MgLuCu3Ag [R3m] by optB86b-vdW (remark: doubtful: it includes the strain energy of another functional's geometry) → ΔEf -0.20 eV/atom
BeInAlSe₄ [I4̄] by MACE-MPA-0 (machine-learned potential) → stiffness matrix element C44 32.63 GPa, Voigt-Reuss-Hill Poisson ratio ν_VRH 0.270, longitudinal sound speed in the polycrystalline material 4.041 km/s, transverse acoustic velocity vT in polycrystalline form 2.270 km/s, Debye temperature (elastic) 257.2 K
BeCdHgTe₃ [Cm] by rSCAN → ΔEf -0.38 eV/atom
Si9C [R3m] by SevenNet-l3i5 (machine-learned potential) → ΔEf 0.16 eV/atom
Au₅ZnAl₂ [Cmmm] by PBEsol (remark: without LO-TO splitting) → highest-frequency Γ mode without LO–TO splitting 220 cm^-1
AgPdSn₂ [P4/mmm], in the AgInSn₂ lattice by PBEsol → electronic density of states near the Fermi level (within about 0.2 eV) 0.450 states/eV per atom, ⟨vF⟩ 7.183 10⁵ m/s
Se₂Br [C2/m], in the Se₂Cl lattice by rVV10 (remark: without LO-TO splitting) → highest-frequency Γ mode without LO–TO splitting 248 cm^-1
Ba₂Sr₂P₂O [I4/mmm] by HSE06 → computed band gap Eg 1.26 eV
Mg4RhAu [P4/mmm] by PBEsol → electronic density of states near the Fermi level (within about 0.2 eV) 0.278 states/eV per atom, polycrystalline shear modulus in the Voigt-Reuss-Hill approximation 38.84 GPa, modulus of elasticity (Hill average) 98.21 GPa, stiffness matrix element C11 117.6 GPa, stiffness matrix element C12 68.99 GPa, stiffness matrix element C13 56.21 GPa
InGa₃BSb₅ [R3m] by optPBE-vdW → electronic density of states near the Fermi level (within about 0.2 eV) 0.065 states/eV per atom
AuInTe₂ [I4̄2m] by PBEsol → electron effective mass m* 0.23 m_0
CrPb3SeTe3 [R3m] by r2SCAN → ΔEf -0.46 eV/atom
NbPd₂ [Immm], at p = 2 GPa by TM → average volume per atom 15.3 Å³/atom
BaAgAuSe₂ [Cmme] by r²SCAN+SOC → average volume per atom 25.6 Å³/atom
Sr2Ag6Al3Ga [P-6m2] by r2SCAN → average volume per atom 20.7 Å³/atom
NbWRuC₃ [Amm2] by r2SCAN → electron-phonon coupling constant λ 0.484, electron mean free path at 300 K 4.694 nm